Calculated properties

Formula & Case & Method & Remark & C 1s BE (vs. E$_{vac}$ of the adsorbate-free surface, one-point calibration to experiment) [eV] \\
\hline
α-cristobalite SiO2(101) with 4.9 single silanols per nm² & C atom (in C8H23OSb2Si2; bonded to 3 H and Si; one of 6 alike) of the adsorbed product of the step O-Sb(OEt)2* + Sb(SiMe3)3 → O-Sb(OEt)(Sb(SiMe3)2)* + SiMe3(OEt) (earlier: Sb(OEt)3 binds at O-H and loses OEt as EtOH), coverage 0.61 per nm² & r2SCAN ΔSCF on r2SCAN+rVV10 geometries & its lab check passed, but had no case like this; the product may have lower forms; less sure, as electrons probably drifted into a level that the hole pulls down & 289.82 \\